Computed values

According to HSE, Ni₂Pt(010) surface (C2/m) (7.3-Å-thick slab) (remark: doubtful: the run may have ended in a false, metastable or unconverged electronic or spin state) has a density of states N(E) averaged over approximately E_F ± 0.2 eV of 0.293 states/eV per atom, a degree of spin polarisation around E_F of -29.79 % and a highest spin magnetic moment among all atomic sites of 1.217 μB.
According to r²SCAN, Cu₂AgPt(100) surface (I4/mmm) (4.0-Å-thick slab) has a density of states N(E) averaged over approximately E_F ± 0.2 eV of 0.378 states/eV per atom.
At the SG4 level, PdCoAs₆(110) surface (C2/m) (8.9-Å-thick slab) shows a density of states N(E) averaged over approximately E_F ± 0.2 eV of 0.342 states/eV per atom.
At the GGA-PBEsol level, IrFeYSi₂(100) surface (I-4m2) (6.0-Å-thick slab) shows a density of states N(E) averaged over approximately E_F ± 0.2 eV of 0.857 states/eV per atom and a highest spin magnetic moment among all atomic sites of 1.881 μB.